Computed values

When an interstitial Ni atom (Ni_i) in monoclinic HfO2 (M_tot = 0 μ_B at q = 0, M_tot = 1 μ_B at q = -1) is calculated with r2SCAN (remark: one charge is never the lowest (negative U); one charge would lose its carrier to a band; the host also self-traps holes; such energies were too low in their lab check), the vertical transition energy for radiative hole capture, initial charge state -1 is 3.57 eV.